Computed values

With RPBE//r2SCAN+rVV10, we obtain for the reaction 1/2 Br2(g) → Br(surface) on rearranged form of bare C54-TiSi2(001), after adsorbing 0.6 Br per nm² (1.57 nm² cell) (remark: not checked against measurements; a rebuilt layer, which a real surface needn't reach) an avg. reaction energy, zero to current coverage of -1.65 eV.

Calculations on the reaction HCl(g) → HCl(surface, split or whole) on hydroxylated α-Al2O3(1-102), with 4.1 terminal OH and 4.1 bridging OH per nm², after adsorbing 1.6 HCl per nm² (surface area of 1.22 nm² per cell) with HSE06//r2SCAN+rVV10 (remark: not checked against measurements; the starting surface has a lower form) yield an avg. reaction energy, zero to current coverage of -2.00 eV and a mean energy of reaction for raising the coverage from 0.8 per nm² to this value of -1.98 eV.